orthorhombic MgZnSnO4 (No. 74) by r2SCAN meta-GGA => volume per atom 11.5 Å³/atom
monoclinic Sr3IrO6 (No. 14) by r2SCAN meta-GGA => hull distance 14 meV/atom, cohesive energy 5.25 eV/atom, crystal density 6.23 g/cc, E_form (SOC) -2.300 eV/atom
TaO(PO4) (Cc) by r2SCAN meta-GGA (remark: signs depend on the cell's orientation) => piezoelectric tensor component e31 0.18 C m⁻², piezoelectric tensor component e32 -0.53 C m⁻², piezoelectric tensor component e33 7.14 C m⁻², piezoelectric tensor component e35 5.44 C m⁻²
triclinic AgP15 (No. 2), free holes by r2SCAN + spin-orbit coupling (remark: The undoped crystal's own electrons and holes change the coefficient by 10 μV/K or more up to 10¹⁸ per cm³ at 900 K, and the second set's often at heavier doping and lower temperature too. Those values hang on the gap, and on giving electrons and holes the same relaxation time. r2SCAN usually makes a gap too narrow. HSE06 gives these bands a gap of 1.64 eV) => 600 K Seebeck coefficient when doped to 1e+18 carriers per cubic centimeter 656 μV K⁻¹, 600 K Seebeck coefficient when doped to 1e+19 carriers per cubic centimeter 458 μV K⁻¹, 600 K Seebeck coefficient when doped to 1e+20 carriers per cubic centimeter 261 μV K⁻¹, 600 K Seebeck coefficient when doped to 1e+21 carriers per cubic centimeter 64 μV K⁻¹
tetragonal YScAu4 (No. 123) by r2SCAN meta-GGA => high-energy cut-off of the phonon spectrum 29 meV
orthorhombic Sr3GaP3 (No. 64), free holes by HSE06 + spin-orbit coupling => 300 K Seebeck coefficient when doped to 1e+18 carriers per cubic centimeter 489 μV K⁻¹, 300 K Seebeck coefficient when doped to 1e+19 carriers per cubic centimeter 298 μV K⁻¹, 300 K Seebeck coefficient when doped to 1e+20 carriers per cubic centimeter 146 μV K⁻¹, 300 K Seebeck coefficient when doped to 1e+21 carriers per cubic centimeter 53 μV K⁻¹
TiNbP (Pnma) by r2SCAN meta-GGA => plasma energy ħω_p along a 2.8 eV, ωp (E ∥ b) 2.6 eV, ħω_p,c 2.9 eV
rock-salt CsH (Fm-3m), holes by r2SCAN + spin-orbit coupling => 600 K Seebeck coefficient when doped to 1e+18 carriers per cubic centimeter 670 μV K⁻¹, 600 K Seebeck coefficient when doped to 1e+19 carriers per cubic centimeter 472 μV K⁻¹, 600 K Seebeck coefficient when doped to 1e+20 carriers per cubic centimeter 278 μV K⁻¹, 600 K Seebeck coefficient when doped to 1e+21 carriers per cubic centimeter 114 μV K⁻¹
La4As2O3S6 (Iba2) by r2SCAN meta-GGA => effective longitudinal optical phonon frequency 41 meV
monoclinic Sn2TeSe6 (No. 12) by HSE06 + spin-orbit coupling => thermopower S at 300 K (undoped, direction of third-highest electrical conductivity) -177 μV K⁻¹, thermopower S at 600 K (undoped, direction of third-highest electrical conductivity) -108 μV K⁻¹, thermopower S at 900 K (undoped, direction of third-highest electrical conductivity) -84 μV K⁻¹
ZnBeS2 (Pmc21) by r2SCAN meta-GGA => Ps 71.1 μC cm⁻², upper-bound estimate of the polarization reversal barrier Eb 211 meV/atom, upper bound on the polar well depth 211 meV/atom, upper bound on the ideal switching field 41.8 MV/cm, total-energy difference E(nonpolar reference) − E(polar) 211 meV/atom
Ba2NBr (R-3m), holes by HSE06 + spin-orbit coupling => 900 K Seebeck coefficient when doped to 1e+18 carriers per cubic centimeter 817 μV K⁻¹, 900 K Seebeck coefficient when doped to 1e+19 carriers per cubic centimeter 619 μV K⁻¹, 900 K Seebeck coefficient when doped to 1e+20 carriers per cubic centimeter 421 μV K⁻¹, 900 K Seebeck coefficient when doped to 1e+21 carriers per cubic centimeter 225 μV K⁻¹